Within r²SCAN+rVV10, an isolated slab with 8 metal-atom layers built from bulk antipolar Pbca Hf<sub>0.5</sub>Zr<sub>0.5</sub>O<sub>2</sub> in the (011) orientation (cations ordered in alternating Hf and Zr planes, 6 H<sub>2</sub>O added to each face of the 73 Å² surface cell, Miller indices for a 10.0 × 5.2 × 5.1 Å cell) (remark: not checked against measurements; some molecules are loosely bound and turn easily; sensitive to the arrangement of H) is found to have a mean cation Bader charge Q<sub>B</sub> in cation layer 1 from the higher-vacuum-level side of 2.67 e, a mean cation Bader charge Q<sub>B</sub> in cation layer 2 from the higher-vacuum-level side of 2.68 e, a mean cation Bader charge Q<sub>B</sub> in cation layer 3 from the higher-vacuum-level side of 2.67 e, a mean cation Bader charge Q<sub>B</sub> in cation layer 4 from the higher-vacuum-level side of 2.67 e, a mean cation Bader charge Q<sub>B</sub> in cation layer 5 from the higher-vacuum-level side of 2.67 e and a mean cation Bader charge Q<sub>B</sub> in cation layer 6 from the higher-vacuum-level side of 2.67 e. Within rev-vdW-DF2, atomic Al adsorbed on Al-terminated RuAl(100) precovered with 14.9 Al per nm² (slab cell with a surface area of 1.61 nm²) (remark: the layer is metastable) is found to have a nearest-neighbour distance from adsorbate Al to surface Al of 2.70 Å. Within BEEF-vdW on rev-vdW-DF2 geometries, an ordered monolayer of the sulfonic acid C4H10O3S (R-SO3H → RSO3* + H*, R = butyl, H* on a surface anion) on pristine (110) face of RuO<sub>2</sub> (5.1 molecules per square nanometre, with 2 in the computational cell) (remark: this kind of calculation missed its lab check; r2SCAN+rVV10's magnetism here may be an artefact; such changes were mostly too negative; not every molecule is bonded to the surface; without spin, though the layer may be magnetic) is found to have a work function change upon coating of 0.42 eV. A substitutional Mg impurity at the Al site next to a substitutional Ga impurity at the Al site in theta-aluminum oxide (charge 0, spin 1/2, on the Al site with 4 O at a mean 1.77 Å and the Al site with 6 O at a mean 1.93 Å, about C1 symmetry, nucleus: Al with 6 O at 1.87 to 1.97 Å, 1.97 Å from the atom with the most spin) was studied in PBEsol on HSE06 geometries (remark: HSE06, which gave the structure, may spread the hole too far; the isotropic part lacks core polarization), where its a<sub>iso</sub>(²⁷Al) equals -10.3 MHz and its axial part b of the aluminum-27 hyperfine interaction (A∥ = A<sub>iso</sub> + 2b) equals 0.48 MHz. Within RPBE//rev-vdW-DF2, the reaction Al(N(CH3)2)3* → Al(N(CH3)2)2* + N(CH3)2* on Al-terminated θ-CuAl2(001) precovered with 3.3 (Cp) per nm² (1.83 nm² cell) (remark: the surface itself rearranges; the layer rearranges into a higher form than its reference, and a lower one may exist; the search may have missed a lower arrangement of the layer; the reactant is unbound in this method, so this means little) is found to have a forward barrier E<sub>a</sub>,fwd, referenced to the adsorbed reactant of 2.38 eV. The ligand transfer O* + SOF2 → O-SOF* + F*, which hands F to a top Si atom (originally bonded to 4 O) on amorphous SiO2 with 1.4 free OH per nm² (1.45 nm² cell) was studied in transition-state theory on ωB97M-V//r²SCAN+rVV10 (remark: not checked against measurements; one patch of a glass that a learned potential made; the site is in a strained three-membered ring; the surface is metastable, as it has a lower form), where its base-10 logarithm of the forward rate per unoccupied site in s⁻¹, from the gas at 1 Torr, 150 °C equals -12.0, its base-10 logarithm of the forward rate per unoccupied site in s⁻¹, from the gas at 1 Torr, 250 °C equals -9.6, its base-10 logarithm of the forward rate per unoccupied site in s⁻¹, from the gas at 1 Torr, 350 °C equals -7.9, its log10 of the surface reaction rate constant in s⁻¹ at 150 °C, from the adsorbed state equals -5.8, its log10 of the surface reaction rate constant in s⁻¹ at 250 °C, from the adsorbed state equals -2.4 and its log10 of the surface reaction rate constant in s⁻¹ at 350 °C, from the adsorbed state equals -0.1. Within DD-PBE0 on r²SCAN geometries, interstitial Ir in amorphous Hf<sub>2</sub>Si<sub>2</sub>O<sub>5</sub>N<sub>2</sub> (charge state q = +1, arithmetic mean over cells) (remark: not checked against measurements; a learned potential made the glass; a lower path may be missing) is found to have a barrier for 10 Å migration out of its deepest site of 3.30 eV. Within r2SCAN, cleavage fracture on (110) planes in tantalum mononitride in #225 (interlayer spacing 1.55 Å at the cut, mixed Ta/N termination on both faces) (remark: in r2SCAN the structure is unstable, or nearly so, even before it's strained; r2SCAN probably overstates the clean faces' magnetism) is found to have a cleavage stress σ at an opening of 1.05 Å (unrelaxed) of 22.5 GPa, a cleavage stress σ at an opening of 1.4 Å (unrelaxed) of 12.5 GPa, a cleavage stress σ at an opening of 1.9 Å (unrelaxed) of 7.35 GPa, a cleavage stress σ at an opening of 2.6 Å (unrelaxed) of 4.52 GPa and a cleavage stress σ at an opening of 3.6 Å (unrelaxed) of 1.17 GPa. the reaction Ni(CH2CHCH2)(Cp)* → Ni(CH2CHCH2)* + (Cp)* on Ni-terminated δ-Ni2Si(100) (axes b < a < c) precovered with 22.9 Ni per nm² (slab cell with a surface area of 1.05 nm²) was studied in rev-vdW-DF2 (remark: this method missed its lab check on clean surfaces' barriers; an adsorbate's ring lies on the surface, and has nearly left its metal; an adsorbed state may be short-lived; the program warned about an electronic state), where its forward barrier E<sub>a</sub>,fwd, referenced to the adsorbed reactant equals 0.26 eV. InGaZnO4 (R3m) with La on 11.1% of the Zn sites (1.4×10²¹ cm⁻³) (crystal with Ga and Zn in separate layers, periodic array of neutral dopants, at the undoped r2SCAN lattice, no spin-orbit coupling) was studied in TASK on r²SCAN geometries (remark: not checked against measurements), where its E<sub>F</sub> − E<sub>C</sub> (undoped host with the same number of electrons in jellium) equals 1.262 eV. Within r²SCAN+rVV10, an F atom (bonded to C, and to Ru of the surface) of intact adsorbed CH2F2 on Ru(0001), with a quarter layer of O in hcp hollows (2×2) (coverage 0.99 per nm²) is found to have an interatomic distance between bonded F and C atoms of 1.41 Å, a r(F_ads–Ru_surf) of 2.38 Å and a vertical position with respect to the top non-H surface atom prior to adsorption of 1.2 Å. the dissociation of adsorbed N(CH<sub>3</sub>)<sub>2</sub> into adsorbed CH<sub>3</sub>NCH<sub>2</sub> and H on Mo/Si-terminated tetragonal MoSi<sub>2</sub>(110) was studied in harmonic transition-state theory on r²SCAN+rVV10//rev-vdW-DF2 (remark: the same calculation in rev-vdW-DF2 missed its lab check on barriers), where its log₁₀ of the forward rate constant k<sub>f</sub> (s⁻¹) at 200 °C equals 2.8, its log₁₀ of the forward rate constant k<sub>f</sub> (s⁻¹) at 300 °C equals 4.4, its log₁₀ of the forward rate constant k<sub>f</sub> (s⁻¹) at 400 °C equals 5.5 and its log10 of the reverse rate coefficient in s⁻¹ per surface site at 300 °C, for unit coverages of the reacting species equals 0.3. Within HSE06+D3(BJ)//r²SCAN+rVV10, Nb_2 adsorbed on pristine β-Si<sub>3</sub>N<sub>4</sub>(0001) (best structure from the search, no reaction with the substrate) (remark: the same calculation in r2SCAN+rVV10 missed its lab check; an atom lies within the surface; rests on an intact structure that is metastable against reacting with the surface; the surface is metastable, as it has a lower form) is found to have an energy gain per atom on clustering of isolated adatoms (positive if clustering is favorable) of -0.12 eV and an E<sub>detach</sub> (one atom to an isolated adatom) of -0.24 eV. Within r2SCAN, a substitutional Mg impurity at the Si site next to a substitutional B impurity at the Si site in 4H-silicon carbide in #186 (both defects at cubic (k) sites of the Si sublattice, net magnetic moment 2 μB when the charge is -1 and 1 μB when it is -2) (remark: the spin is unsure; from an extrapolated curve; such barriers missed their lab check, and real ones can be far lower) is found to have a classical electron-capture energy barrier from the crossing of the configuration-coordinate curves, initial charge -1 of 2.23 eV and an E<sub>b</sub>,p (classical, CC diagram, q = -2 before capture) of 0.63 eV. An O atom (of a hydroxyl; neighbours In at 2.19 Å (which has 5 O), In at 2.27 Å (6 O), In at 2.29 Å (6 O); H at 0.987 Å; 0.99 Å from the defect) at interstitial H (charge +1; as a hydroxyl; nearest metals In at 2.6 Å, In at 2.7 Å, In at 2.8 Å, Zn at 3.0 Å and In at 3.1 Å) in amorphous In-Zn oxide (In:Zn = 1:1) was studied in HSE06 ΔSCF on r²SCAN geometries (remark: a learned potential made the glass; without the cell's charged background, about 0.2 eV higher per unit of positive charge), where its O 1s chemical shift in binding energy, referenced to the average of all O sites in the defect-free film equals 1.54 eV. A substitutional Bi impurity at the Al site in Ru<sub>2</sub>Al<sub>3</sub> in #139 (lowest-energy inequivalent site) was studied in r2SCAN, where its partial charge on bismuth from Bader analysis equals 0.28 e, its atomic magnetic moment of bismuth equals 0 μB, its relaxation volume equals 10.5 Å3, its minimum Bi-Ru distance equals 2.69 Å and its minimum Bi-Al distance equals 2.89 Å. The Mn interstitial next to a substitutional Au dopant in silicon (net magnetization 4 μB (q = 0), 5 μB (q = -1)) was studied in r2SCAN (remark: this method missed its lab check), where its ε(0/-) − E<sub>v</sub> equals 0.65 eV and its E<sub>c</sub> − ε(0/-) equals 0.12 eV. Within r²SCAN ΔSCF, a Hf atom (bonded to 8 O at 2.01 to 2.36 Å; bonded to the added O; 3.1 Å into the monoclinic HfO2(010) from the electrode's outer plane) at interstitial O (1.3 Å outside the electrode's outer plane) in a stack of sandwich of m-phase HfO<sub>2</sub>(010) between tungsten (110) slabs (oxygen content raised by 5.6 atoms per nm²) (remark: atoms' shifts narrowly missed their lab check; one small model of the interface; a final state screened by an electron from the metal, up to 1 eV under the poorly screened one; the frozen core made Hf's shifts 21% too large in test molecules) is found to have a ΔE<sub>B</sub>(Hf 4f) relative to the same atom in the defect-free system of 0.56 eV. A substitutional Nb impurity at the Ga site in gallium(III) nitride (orientation-averaged, net charge +1 e, 1 unpaired e⁻, free-carrier scattering not included) was studied in r²SCAN + T-matrix and Boltzmann transport (remark: this method missed its lab check on dopants that give free carriers; the defect's scattering is probably a little low; leaves out scattering by the defect's spin or reorientation), where its κ<sub>L</sub> at room temperature with 1 × 10¹⁷ defects/cm³ equals 240 W/(m·K), its phonon heat conductivity for 1 × 10¹⁸ defects per cubic centimetre at room temperature equals 232 W/(m·K), its lattice thermal conductivity at room temperature for a defect concentration of 1 × 10¹⁹ cm⁻³ equals 194 W/(m·K), its lattice thermal conductivity κ<sub>L</sub> (300 K, 1e20 defects/cm³) equals 103 W/(m·K) and its phonon heat conductivity for 1 × 10²¹ defects per cubic centimeter at room temperature equals 30.8 W/(m·K). gaseous MoCp(CO)2(NO) (name: dicarbonyl(cyclopentadienyl)(nitrosyl)molybdenum) was studied in binary-encounter-Bethe (BEB) theory on G0W0 levels//ωB97X-D3(BJ) (remark: not checked against measurements), where its k<sub>iz</sub> (Maxwellian, T<sub>e</sub> = 2 eV) equals 1.2e-15 m³/s, its k<sub>iz</sub> (Maxwellian, T<sub>e</sub> = 3 eV) equals 7.4e-15 m³/s, its k<sub>iz</sub> (Maxwellian, T<sub>e</sub> = 5 eV) equals 4e-14 m³/s and its k<sub>iz</sub> (Maxwellian, T<sub>e</sub> = 10 eV) equals 1.9e-13 m³/s. Within ωB97M-V/SMD//B3LYP-D4, the Hf-O bond-breaking step in wet etching of HfO<sub>2</sub> (modeled by the HfF<sub>3</sub>-OHf(OH)<sub>3</sub> cluster) by liquid water (model with 3 extra explicit waters, bond hydrolysis in pure water) (remark: this method missed its lab check; includes the metal's uptake of water; the metal may hold too few waters; forms with a further bridge, which can be much lower, were left out) is found to have an electronic energy of the entrance-channel complex relative to the separated-reactant asymptote of -202.6 kJ mol⁻¹, an electronic energy of the Hf–O bond-breaking TS with respect to the isolated reactants of -136.8 kJ mol⁻¹ and an electronic energy of the post-reaction complex with respect to the separated reactants of -155.6 kJ mol⁻¹. Al(acac) adsorbed on Pt(111) (acac: acetylacetonate) was studied in rev-vdW-DF2, where its net QTAIM charge on the adsorbate equals 1.41 e, its Δφ on adsorption at 1.29 nm² per adsorbate equals -1.34 eV and its largest harmonic frequency of the adsorbed species equals 3122 cm-1. Within r²SCAN+rVV10, AlN (wurtzite), Sr content 8.33% and Ge content 8.33% of cation sites (zero stress, one Al<sub>40</sub>Sr<sub>4</sub>Ge<sub>4</sub>N<sub>48</sub> SQS supercell, best unconstrained minimum-energy path found for switching 48 f.u.) (remark: not checked against measurements) is found to have a ferroelectric switching barrier of 80.4 meV per formula unit. Within HSE06, Br on Sb's site in zinc-blende GaSb in F-43m (remark: an unsure finite-size correction; spin-orbit coupling matters here, and is left out) is found to have an ε(2+/+) − E<sub>v</sub> of 0.57 eV and an E<sub>c</sub> − ε(2+/+) of 0.31 eV.